[DFT (PBEsol)] Zr2SiC (P63/mmc): density of states within about 0.2 eV of the Fermi level = 0.348 states/eV per atom